Computed values

[r²SCAN] Sr2Pd3Pt (space group R-3m): density of states at the Fermi level with spin-orbit coupling = 0.50 per eV per atom
[r²SCAN] RhPdPtSn (space group F-43m, no. 216): density of states at the Fermi level with spin-orbit coupling = 0.37 per eV per atom
[r²SCAN] Ta6Mo5Si (space group Immm): density of states at the Fermi level with spin-orbit coupling = 0.50 per eV per atom
[r²SCAN+rVV10] ordered SnTe0.8Se0.2 (space group I4/mmm, no. 139): density of states at the Fermi level with spin-orbit coupling = 0.02 per eV per atom